Within LDA, Ca4AgAu2Bi in R-3m (remark: doubtful: it includes the strain energy of another functional's geometry) is found to have a mixing energy relative to Ca4Ag3Bi and Ca4Au3Bi in the R-3m structure of -4.332 meV per atom.